Simulation summary

(100)-oriented Li₃PSe₄ surface (I4̄2m), 8.9 Å film by DFT-PBE => specific surface energy 0.36 J m-2
MgHg2S3 (P3m1), (11-20) surface, 8.2 Å film by LAK (remark: doubtful: it includes the strain energy of another functional's geometry) => specific surface energy 0.37 J m-2
GaAlO3 (R-3), (11-20) surface, 9.8 Å film by DFT-PBEsol => specific surface energy 1.81 J m-2
Heusler ZrCu2Al (Fm-3m), (110) surface, 4.4 Å film by EAM (force field) => specific surface energy 1.63 J m-2
(112̄0)-oriented ZnGeN₂ surface (P3m1), 7.9 Å film by SevenNet-l3i5 (machine-learned potential) => specific surface energy 1.05 J m-2
(110)-oriented zinc-blende CdTe surface, 4.7 Å film by LAK (remark: doubtful: it includes the strain energy of another functional's geometry) => specific surface energy 0.24 J m-2
(010)-oriented WIrO₄ surface (Cmmm), 13.5 Å film by DFT-PBE => specific surface energy 0.79 J m-2
(110)-oriented γ-CuBr surface, 11.8 Å film by PW91 (remark: doubtful: the cells may differ in a second way, such as a distortion that only some of them made, so their differences needn't come from the stated change) => specific surface energy 0.00 J m-2
(101̄0)-oriented MgSiP₂ surface (R3̄m), 5.1 Å film by DFT-PBE => specific surface energy 0.80 J m-2
(110)-oriented Cs₃CoF₆ surface (Fm3̄m), 10.2 Å film by SevenNet-0 (machine-learned potential) (remark: not the ground state; doubtful: the cells may differ in a second way, such as a distortion that only some of them made, so their differences needn't come from the stated change) => specific surface energy 0.27 J m-2
TaVO5 (P21/m), (010) surface, 7.5 Å film by PBE+U (remark: doubtful: it includes the strain energy of another functional's geometry) => specific surface energy 0.56 J m-2
(100)-oriented BaSrHfZrO₆ surface (I4̄), 8.8 Å film by MACE-MPA-0 (machine-learned potential) => specific surface energy 1.11 J m-2